DFT results

interstitial O near the interface of Al2O3 on Al0.25Ga0.75N(0001), 0.5 Å into the Al0.25Ga0.75N from interface 1, the Ga face, (0001), of Al0.25Ga0.75N against Al2O3, bonded to 1 Al + 3 Ga at charge +2, bonded to 1 Al + 2 Ga at charge -2 / HSE06 (remark: one site in one model; a metastable level; includes a wider rearrangement of the stack; its depth differs with its charge; this method missed its lab check) / Et − Ev (0/-1), Al0.25Ga0.75N: 3.29 eV / trap depth below the Al0.25Ga0.75N conduction band edge, 0/-1 transition: 0.42 eV / (0/-1) charge transition level above the a-Al2O3 VBM: 3.52 eV / CTL (0/-1) depth below the a-Al2O3 CBM: 1.92 eV
O vacancy near the interface of SiO2 on the polar faces of Al0.25Ga0.75N, 4.1 Å deep in a-SiO2 on N-face Al0.25Ga0.75N (000-1), interface 2, 2 Si neighbours / HSE06 (remark: one site in one model; this method missed its lab check) / Et − Ev (+2/0), Al0.25Ga0.75N: 1.13 eV / trap depth below the Al0.25Ga0.75N conduction band edge, +2/0 transition: 2.59 eV / (+2/0) charge transition level above the a-SiO2 VBM: 1.97 eV / CTL (+2/0) depth below the a-SiO2 CBM: 5.51 eV
an Al vacancy near the interface of Si3N4 on the polar faces of Al0.25Ga0.75N, 3.9 Å into the Al0.25Ga0.75N from interface 2, the N face, (000-1), of Al0.25Ga0.75N against Si3N4, at a site bonded to 4 N / TASK (remark: one site in one model; one charge is only metastable; the defect moves or rebonds away from this site; the same calculation in HSE06 missed its lab check) / Et − Ev (+2/+1), Al0.25Ga0.75N: -0.09 eV